When ordered Ga0.5In0.25Al0.25Sb (P3m1, No. 156) is calculated with DFT-LDA, the average volume per atom is 29.2 A^3/atom.

We ran DFT (PBE) on Mg4Cd3O7 (R-3m) and found that its average volume per atom is 11.3 A^3/atom.